K6Tl3Cl14 (#143) | r2SCAN+rVV10 | CBM effective mass: 18.00 m0
NaLi2AlH6 (#146) | r²SCAN | m*_DOS (electrons): 0.57 m0 | effective density of states in the conduction band at 300 K: 1.1e+19 cm^-3 | splitting between the lowest and second-lowest conduction bands: 1.33 eV | hole effective mass: 2.7 m0 | m*_DOS,h: 11 m0 | effective density of states in the valence band at 300 K: 9.4e+20 cm^-3
ZrV(PO4)3 (#161) | r²SCAN | volume per atom: 13.9 Å³/atom
ScTi3 (P63/mmc) | r²SCAN | optical absorption per unit volume of a small spherical particle in water between 400 and 700 nm: 13 μm²/μm³ | optical absorption per unit volume of a small spherical particle in water between 700 and 1350 nm: 4.3 μm²/μm³
BaSnAsO (P63mc) | r2SCAN+rVV10 | Bader volume averaged over Ba sites: 27.6 Å³ | Bader volume averaged over Sn sites: 24.9 Å³ | Bader volume averaged over As sites: 33.3 Å³ | Bader volume averaged over O sites: 18.8 Å³
Cu3AuS2 (R-3m) | r²SCAN | formation energy: -0.12 eV/atom
Rh2HfAl (I4/mmm) | r²SCAN | volume per atom: 15.3 Å³/atom
Rb2USnSe4 (#10) | r2SCAN+rVV10 | electron effective mass along b: 3.1 m0 | me* along c: 16 m0
SrCaCd2Pb2 (#156) | r²SCAN | absorptance averaged over the solar spectrum in the opaque limit: 42 % | VLT (10 nm film): 11 % | hyperbolic spectral bandwidth Δ(ħω): 0.00 eV | interband ε2 averaged over 800–2500 nm: 15
Mo2Ir2PtB5 (#44), 193Ir Mössbauer resonance | r²SCAN | Ir Mössbauer isomer shift with respect to iridium metal: -0.05 mm/s
abhurite (Sn21O6(OH)14Cl16) | r²SCAN | electron occupation of the 1s subshell per hydrogen atom: 0.3 | band center ε_1s − E_VBM of occupied H states: -6.51 eV | electron occupation of the 3p subshell per chlorine atom: 5.5 | band center ε_3p − E_VBM of occupied Cl states: -1.94 eV
V14WRu (#65) | r²SCAN | V 3d PDOS at EF (states/eV/V atom): 1.17 | W 5d PDOS at EF (states/eV/W atom): 0.45 | Ru 4d PDOS at EF (states/eV/Ru atom): 0.31
Sr5Al2Sn5 (#12) | r²SCAN | optical absorption per unit volume of a small spherical particle in water between 400 and 700 nm: 19 μm²/μm³ | optical absorption per unit volume of a small spherical particle in water between 700 and 1350 nm: 5.8 μm²/μm³
HgIn4Se3 (Pmn21) | r2SCAN+rVV10 | computed Eg^SOC: 0.00 eV
CaCuIn4 (Cmcm) | r²SCAN | Re(ε) at 633 nm: -19 | imaginary part of the dielectric constant at a wavelength of 633 nm: 25
Ag3Pd3GaO8 (#12) | HSE | computed band-gap energy: 1.15 eV
Li3UN3 (#221) | r²SCAN | computed direct band gap with SOC: 0.29 eV
Sr2RuGa3 (#194) | r²SCAN | reflectivity for light of wavelength 450 nm: 50 % | reflectivity for light of wavelength 550 nm: 54 % | reflectivity for light of wavelength 633 nm: 56 % | reflectivity for light of wavelength 650 nm: 56 %
BaAg2TeSe4 (#23) | r2SCAN+rVV10 | principal component of the electric field gradient at the tellurium site: -3.28 ×10²¹ V/m² | Te quadrupolar asymmetry parameter ηQ: 0.75 | principal component of the electric field gradient at the selenium site: 26.4 ×10²¹ V/m² | Se quadrupolar asymmetry parameter ηQ: 0.86
Ho2HfS5 (#62) | r²SCAN | principal component of the electric field gradient at the hafnium site: -10.5 ×10²¹ V/m² | Hf quadrupolar asymmetry parameter ηQ: 0.80 | absolute value of the nuclear quadrupole coupling constant of hafnium: 856 MHz | highest-frequency Hf NQR line: 171 MHz
RbLiRe2O8 (#12) | HSE | computed band-gap energy: 5.74 eV
Ti5Ir6Cu (#71) | r²SCAN | Re(ε) at 633 nm: 14 | imaginary part of the dielectric constant at a wavelength of 633 nm: 30
NaEuTiNbO6F (#74) | r²SCAN | on-site magnetic moment m_Eu: 6.02 μB
Na3Ca2RuO6 (#12) | r²SCAN | electron occupation of the 4d subshell per ruthenium atom: 5.6 | band center ε_4d − E_VBM of occupied Ru states: -3.89 eV | electron occupation of the 2p subshell per oxygen atom: 5.2 | band center ε_2p − E_VBM of occupied O states: -2.17 eV